First-principles data

At the HSE06+D3(BJ) level, monoclinic BiSbSc2Se6 (Cm, No. 8) (remark: doubtful: it includes the strain energy of another functional's geometry) shows an enthalpy of formation of -1.13 eV atom⁻¹. According to SG4, monoclinic C6H18Si2Te (C2/c, No. 15) (remark: doubtful: it includes the strain energy of another functional's geometry) has an enthalpy of formation of -0.20 eV atom⁻¹. According to optB88-vdW, orthorhombic GaPb3Pd2 (Fmm2, No. 42) (remark: doubtful: it includes the strain energy of another functional's geometry) has an enthalpy of formation of -0.19 eV atom⁻¹. According to r2SCAN+rVV10, monoclinic Mo4S2Se3Te3 (Pm, No. 6) has an enthalpy of formation of -0.63 eV atom⁻¹. At the PET-OMAD-S (machine-learned potential) level, hexagonal GeZr (P63/mmc, No. 194) (atoms initially in the NiAs-type arrangement) shows an enthalpy of formation of -0.63 eV atom⁻¹. At the RPA@r2SCAN level, Ti2CoNiSi2 (R3m) shows an enthalpy of formation of -0.27 eV atom⁻¹. At the r2SCAN-L level, rhombohedral Ge2PdRuSi2 (R-3m, No. 166) (remark: doubtful: it includes the strain energy of another functional's geometry) shows an enthalpy of formation of -0.03 eV atom⁻¹. According to rVV10, trigonal Re2S3Te5V2 (P3m1, No. 156) has an enthalpy of formation of -0.19 eV atom⁻¹. At the GGA-PBEsol level, orthorhombic As4Cd2SiSn (Ama2, No. 40) shows an enthalpy of formation of -0.05 eV atom⁻¹. At the r²SCAN level, cubic Br3CsYb (Pm-3m, No. 221) (remark: doubtful: two programs disagree under PBEsol) shows an enthalpy of formation of -2.44 eV atom⁻¹. According to r²SCAN, Ag2Cu5 (I4/mmm) (started as I4/mmm) has an enthalpy of formation of 0.06 eV atom⁻¹. According to PET-MAD-S 1.6 (machine-learned potential), monoclinic AsBiSe3 (P21/m, No. 11) has an enthalpy of formation of -0.22 eV atom⁻¹. According to DFT-LDA, trigonal SSe5Sn2Ti (P3m1, No. 156) has an enthalpy of formation of -0.61 eV atom⁻¹. At the GGA-PBEsol level, tetragonal FeNaP (P4/nmm, No. 129) shows an enthalpy of formation of -0.52 eV atom⁻¹. At the rev-vdW-DF2 level, monoclinic AlBNP (C2/m, No. 12) shows an enthalpy of formation of -0.69 eV atom⁻¹. At the r²SCAN level, tetragonal Ag2Ca3In (P4/mmm, No. 123) shows an enthalpy of formation of -0.38 eV atom⁻¹. At the DFT-LDA level, orthorhombic Au3Ni5 (Cmmm, No. 65) (remark: doubtful: it includes the strain energy of another functional's geometry) shows an enthalpy of formation of 0.13 eV atom⁻¹. According to PET-OMat-S (machine-learned potential), orthorhombic AlSb (Cmcm, No. 63) has an enthalpy of formation of 0.03 eV atom⁻¹. In experiments on AlSb (sphalerite, F-43m), the formation enthalpy is -12.44 kcal/mol (298 K, extrapolated from 800 K with constant ΔCp, solid-electrolyte emf). At the PET-OMAD-S (machine-learned potential) level, tetragonal ordered Hg0.2Cd0.8Se (I-4, No. 82) shows an enthalpy of formation of -0.49 eV atom⁻¹. According to PBE+U, triclinic FeInO5Ti (P-1, No. 2) has an enthalpy of formation of -2.36 eV atom⁻¹. According to GGA-PBEsol, tetragonal AuIn2Sc3 (P4/mmm, No. 123) has an enthalpy of formation of -0.60 eV atom⁻¹. According to r²SCAN, cubic Ag3Pt5Sn4Zr4 (P-43m, No. 215) has an enthalpy of formation of -0.58 eV atom⁻¹. At the r²SCAN level, Zr2Ti2Au (Cmmm) shows an enthalpy of formation of -0.18 eV atom⁻¹. At the MS2 level, cubic HfNaNbO6Sr (F-43m, No. 216) (remark: doubtful: it includes the strain energy of another functional's geometry) shows an enthalpy of formation of -2.97 eV atom⁻¹.